First-principles data

- ferroelectric LiNbO3 [R3c], started as Cc: WC (remark: doubtful: it includes the strain energy of another functional's geometry) energy per atom referenced to the R-3 structure -21.59 meV atom⁻¹
- trigonal S [P3221]: PBEsol+D3(BJ) (remark: doubtful: it includes the strain energy of another functional's geometry) energy per atom referenced to the R-3 structure -12.39 meV atom⁻¹